Simulation summary

formula & space group & functional & result \\
\hline
Fe1 Ir2 & Cm, #8 & r²SCAN & computed electronic band gap E_g with SOC included 0.00 eV \\
Ir2 Sc3 & P3̄m1, #164 & r²SCAN & minimum Sc–Ir interatomic distance 2.75 angstrom \\